Calculated properties

Compound & Symmetry & System & Functional & Remark & Result & observed \\
\hline
CaNi3Ga2 & P6/mmm & - & RPBE & −1.86 eV and −2.81 eV on other faces & adsorption energy of atomic sulfur at the GGA-RPBE level -1.82 eV & - \\
Nb₂PtTe₆ & C2/m & - & vdW-DF-cx & - & interlayer slip barrier per unit area 7.82 meV Å⁻²; interlayer sliding barrier (at the harder gap if there are two) 7.82 meV Å⁻² & - \\
Mn₇AuN₂ & P4/mmm & - & r2SCAN & - & formation energy -0.4 eV atom⁻¹ & - \\
YCo(CN)6 & P63/mmc & - & HSE06 & - & computed smallest direct band-gap energy Eg,dir 6.25 eV & - \\
benitoite-type BaTiSi₃O₉ & - & - & HSE06 & - & computed smallest direct band-gap energy Eg,dir 5.06 eV & - \\
ScIrGe & Pnma & (201) facet & r2SCAN+rVV10 & - & surface energy σ 2.0 J m⁻² & - \\
CdZnSi2P4 & I-4 & Ag on Cd's site & r2SCAN, against HSE06's band edges & - & donor depth below Ec 1.93 eV; depth of the deepest CTL from the closest band edge 0.63 eV; acceptor transition level of the dopant relative to the valence-band maximum 0.63 eV & - \\
Ba₃Ti₃O₈ & P-1 & - & r2SCAN+U & - & modulus of rigidity 83 GPa; Young's modulus (Y) 206 GPa & - \\
orthorhombic calcium metagermanate perovskite & - & ion: Mn2+, site: Ca & r2SCAN+U, scaled to measurement & relaxed in a mixed state, so perhaps too high & Mn²⁺ luminescence energy from r2SCAN+U 2.656 eV & - \\
RbLi₂PS₄ & I-42m & - & r2SCAN & - & electronic contribution to the dielectric constant from r2SCAN 3.83 & - \\
SrInAlTe₄ & I222 & (010) facet & r2SCAN & - & surface energy σ 0.2 J m⁻² & - \\
La₁₆RhSi₁₁ & P-4 & (211) facet & r2SCAN & - & surface energy σ 1.0 J m⁻² & - \\
Cu₆TaO₈ & I422 & (110) facet & r2SCAN & - & surface energy σ 0.7 J m⁻² & - \\
eta-Ta₂N₃ & Pnma & dilute limit of As doping & r2SCAN & - & E_sol(As_N) 3.65 eV; N-site substitutional solution enthalpy of As at solute saturation 3.65 eV; volume change per As atom substituting for N 12.7 Å^3 & - \\
Ag2MgGeS4 & I-4 & - & r2SCAN+rVV10 & - & net magnetization 0.0 Bohr magnetons per atom & - \\
AgAsSe & Pnma & (010) surface & r2SCAN+rVV10 & - & surface energy σ 0.5 J m⁻² & - \\
magnesium bromide & P-3m1 & - & r2SCAN+rVV10 & - & mass per unit volume 3.85 g/cm3; decomposition energy ΔEd (compound minus competing phases) -929 meV atom⁻¹; cohesive energy Ec 3.30 eV atom⁻¹ & density = 3720 kg/m³ (298 K), cohesive energy = 3.12 eV per atom (heats of formation) \\
LiVSi2O6 & C2/c & - & r2SCAN+U & - & maximum local magnetic moment 1.50 μ_B; μ0M 0.00 T; energy by which FM order is favored over the best competing order -16 meV per magnetic atom & - \\
BiScTe3 & R3m & neutral Te vacancy & r2SCAN+rVV10 & - & net moment change per monovacancy (ΔM_vac) 0.00 μ_B & - \\
W₂Mo₅ & R-3m & - & RPBE & - & adsorption energy of atomic hydrogen at the GGA-RPBE level -0.64 eV; adsorption energy of atomic nitrogen at the GGA-RPBE level -1.60 eV; RPBE adsorption energy difference E_ads(H) − E_ads(N) 0.96 eV & - \\
Sr₂NiTeO₆ & P-1 & neutral O vacancy, at the O-rich extreme & r2SCAN & - & ΔEf 3.4 eV & - \\
MgV₄₇N₂₄ & Cm & - & PBEsol & - & net magnetization 0.0 Bohr magnetons per atom & - \\
Co₆C₁₃O₁₂S₂ & Cc & - & HSE06 & - & computed smallest direct band-gap energy Eg,dir 2.59 eV & - \\
Y2CuGeBi & P63/mmc & - & r2SCAN & - & modulus of rigidity 48 GPa; Young's modulus (Y) 119 GPa & - \\
AlGeTe₃ & P-31m & - & HSE06 & - & valence-band Nv*K* at the HSE06 level 3.8; minimum effective mass of holes over all directions at the HSE06 level 0.21 m_e; mh* in the heaviest direction (HSE06) 44.55 m_e; minimum vertical separation between the two highest valence bands near the VBM (HSE06) 0.25 eV; assured hole complexity factor calculated with the HSE06 hybrid functional 3.2; assured m*_DOS,h (HSE06) 0.65 m_e & - \\
Sc₃AsTe₂ & R-3m & - & PBEsol & - & formation energy -1.3 eV atom⁻¹ & - \\
In₁₂OsV₃O₂₈ & Imm2 & - & r2SCAN & - & modulus of rigidity 71 GPa; Young's modulus (Y) 186 GPa & - \\
La₂₈Pd₁₁As & Cm & - & r2SCAN & the magnetic order is undecided & maximum local magnetic moment 0.23 μ_B; μ0M 0.02 T; absolute value of the spin polarization at EF 2 % & - \\
ScRuSn & I4/mmm & - & r2SCAN & - & mass per unit volume 7.19 g/cm3; decomposition energy ΔEd (compound minus competing phases) -69 meV atom⁻¹; cohesive energy Ec 5.16 eV atom⁻¹; density of states at the Fermi energy 0.26 per eV per atom & - \\
YAu₂ & I4/mmm & (100) facet, slab: large & r2SCAN & - & E_ads(O) from r2SCAN -2.05 eV & - \\
Y₄HfN₄ & R-3m & - & r2SCAN & - & modulus of rigidity 67 GPa; Young's modulus (Y) 173 GPa & - \\
Mg₈Sc₁₅VO₃₂ & R-3m & - & PBE0 & the magnetic order is undecided & maximum local magnetic moment 1.55 μ_B; μ0M 0.04 T & - \\